Q: What does SOGGA give for Ir2FeHf3 (P4/mmm, tetragonal) (-1.2% biaxial strain in the (001) plane)?
A: The spin polarisation near the Fermi level is 21.49 %, the largest spin moment on one atom is 1.050 μB, the energy relative to the unstrained cell is 3.928 meV/atom and the mean in-plane stress, positive in tension is -2.471 GPa.

Q: What does vdW-DF-cx give for MnF3 (Pm-3m) (spins alternating (001) planes) (remark: doubtful: it includes the strain energy of another functional's geometry)?
A: The energy relative to the ferromagnetic start is 81.98 meV per Mn atom.